Calculated properties

When the recoil ejection of SiF from the surface of H-passivated Si(110) (one H per top-layer Si) after substitution of F for H at 0.8 nm⁻² (single trajectory, recoil energy 10.1 eV, whole SiF group kicked along the outward surface normal, 3 Si–Si bonds to the surface, group's Si atom 1.31 Å below the topmost atom, 1.25 nm² cell, 0 K) is calculated with r2SCAN molecular dynamics, the net restoring force F acting on the recoiling SiF at 93.6 fs is 1.08 eV/Å and the net restoring force F acting on the recoiling SiF at 120.6 fs is 0.33 eV/Å.